DFT results

compound  symmetry  system  theory  E_f [eV]
MnPd3  P6_3/mmc  neutral carbon interstitial, Pd-rich limit, 24-atom supercell  PET-OMat-S (machine-learned potential)  1.18
LaHfCo10  Pmmm  neutral cobalt-site vacancy (site 2 of 5), 24-atom supercell, elemental reference states  DFT (r2SCAN)  1.23